Al₄Ca [I4/mmm] was studied in DFT-r2SCAN (remark: not checked against measurements), where its Schottky formation energy per f.u. (isolated vacancies) equals 3.33 eV, its formation energy of a well-separated antisite pair equals 3.86 eV, its E_FP(Al) for a non-interacting vacancy and interstitial equals 2.74 eV and its E_FP(Ca) for a non-interacting vacancy and interstitial equals 4.53 eV.
Within DFT-r2SCAN, HfAl [Cmcm] (remark: not checked against measurements) is found to have a Schottky formation energy per f.u. (isolated vacancies) of 5.30 eV, a formation energy of a well-separated antisite pair of 2.68 eV, an E_FP(Hf) for a non-interacting vacancy and interstitial of 7.43 eV and an E_FP(Al) for a non-interacting vacancy and interstitial of 5.55 eV.
Within DFT-PBEsol, Al3Hf [I4/mmm] (D022 structure) (remark: not checked against measurements) is found to have a Schottky formation energy per f.u. (isolated vacancies) of 8.69 eV, a formation energy of a well-separated antisite pair of 2.99 eV, an E_FP(Al) for a non-interacting vacancy and interstitial of 3.31 eV and an E_FP(Hf) for a non-interacting vacancy and interstitial of 5.81 eV.
nickel monoaluminide [Pm3̄m] was studied in DFT-r2SCAN (remark: not checked against measurements), where its Schottky formation energy per f.u. (isolated vacancies) equals 2.48 eV, its formation energy of a well-separated antisite pair equals 2.86 eV, its E_FP(Ni) for a non-interacting vacancy and interstitial equals 4.73 eV and its E_FP(Al) for a non-interacting vacancy and interstitial equals 7.73 eV.